Calculated properties

formula	space group	system	method	volume [Å³/atom]
rhombohedral Cd$_{3}$HgSb$_{4}$As$_{4}$	R3m	+3% biaxial strain in the (0001) plane	PBEsol	25.4
Pb3GeSe4	R-3m	-	PBEsol	26.6
Mg2SeTe	P3m1	-	BLYP+D3(BJ)	28.8
trigonal MgCdHg$_{2}$S$_{4}$	P3m1	-	PBEsol	24.5
tetragonal Y$_{3}$RuZn$_{2}$	P4/mmm	-	r2SCAN	21.6
orthorhombic Hg$_{2}$MgSeTe$_{2}$	Imm2	at 3 GPa	r2SCAN	30.5
tetragonal Mg$_{2}$CdZn$_{2}$Te$_{5}$	I$\bar{4}$m2	-	HSEsol	31.1
tetragonal TiVCo$_{2}$As$_{2}$	P$\bar{4}$m2	-	r2SCAN+rVV10	14.0